DFT results

KBa₂O₆At in R3̄, #148 by LAK -> electron effective mass m* 0.77 mₑ